Computed values

r2SCAN+rVV10 predicts that a bilayer of α-In2Se3-type Ga2Se3 (fourfold side down) on α-In2Se3-type Ga2Se3 (fourfold side up) with its upper layer shifted 5/12 of the cell's long diagonal from AcBbA AcCbA stacking (sites lettered from the bottom, anions in capitals, AcBbA BaAcB is at 1/3) (remark: not checked against measurements) has an energy relative to AcBbA BaAcB stacking of 7.25 meV per unit cell and an interlayer spacing between the facing atomic planes of 3.371 Å.
r2SCAN+rVV10 predicts that a bilayer of α-In2Se3-type In2S3 (fourfold side down) on α-In2Se3-type In2S3 (fourfold side up) in AcBbA AcCbA stacking (stacking notation starts at the bottom, capitals mark anions) (remark: not checked against measurements; a layer's own planes slip at some shifts, so it may keep its form only by symmetry) has an energy relative to AcBbA BaAcB stacking of 90.32 meV per unit cell and an interlayer spacing between the facing atomic planes of 3.796 Å.